First-principles data

At the LAK ΔSCF on r²SCAN geometries level, an Al atom (bonded to 1 O at 1.92 Å, 1 C at 2.05 Å and 4 Ti at 2.76 to 3.00 Å; bonded to the added C; in the electrode's outer plane) at interstitial C (0.5 Å outside the electrode's outer plane) in a stack of monoclinic HfO2(001) film with Ti3AlC(001) top and bottom electrodes (remark: atoms' shifts narrowly missed their lab check; one small model of the interface; the stack's own moments are left out; the frozen core made Al's shifts 12% off in test molecules) shows an E_B(Al 2p, with defect) − E_B(Al 2p, same atom without defect) of 0.28 eV.